FeIr<sub>2</sub> (space group Immm, No. 71), (110) face
functional: r2SCAN
surface formation energy: 2.22 J m-2

Li6Si2O7 (space group P-421m)
functional: r2SCAN
E<sub>form</sub>: -2.61 eV/atom

TaAl<sub>5</sub> (space group P6<sub>3</sub>22, No. 182)
functional: r2SCAN, for the best-conducting or the mean polarisation
remark: above a zero of ε1 at 0.88 eV that is too damped to count
lowest plasmon energy (best-conducting or mean polarization): 17.33 eV

Bi<sub>2</sub>TeSe<sub>2</sub> (space group R3m, No. 160), (0001) face
functional: r2SCAN+rVV10
surface formation energy: 0.17 J m-2

Ba<sub>4</sub>Ga<sub>3</sub>Si (space group Amm2, No. 38), spin-orbit: if heavy
functional: r2SCAN
electrical resistivity of a square nanowire 8 nm wide at 300 K (r2SCAN, with any SOC correction): 267.9 uOhm cm

BiZn2O2(AsO4) (space group Pnma)
functional: DD-RSH-CAM with spin-orbit coupling
calculated VBM–CBM gap: 5.40 eV

V<sub>2</sub>WMo (space group F-43m, No. 216)
functional: r2SCAN
B<sub>0</sub>: 245 GPa

TiV2GaC2 (space group P63/mmc)
functional: r2SCAN
net magnetic moment μ: 0.00 μ_B/atom

CaLa<sub>2</sub>Te<sub>4</sub> (space group I-42d, No. 122)
functional: r2SCAN+rVV10
E<sub>form</sub>: -1.88 eV/atom

AcAs (space group Fm-3m, No. 225)
functional: HSE06
net magnetic moment μ: 0.00 μ_B/atom

Cs3Au3As2 (space group R-3m)
functional: PBEsol, with the gap widened to HSE06's
electronic dielectric constant with a scissor shift to the HSE06 band gap: 6.9
total (electronic + ionic) dielectric constant with the gap shifted to that of HSE06: 14.0

ZrTi<sub>2</sub>Sb (space group Cmcm, No. 63)
functional: r2SCAN
Fermi velocity (RMS average): 3.76 10⁵ m/s
plasma frequency ω<sub>p</sub> along a: 3.59 eV
plasma frequency ω<sub>p</sub> along b: 1.86 eV
c-axis plasma frequency: 3.56 eV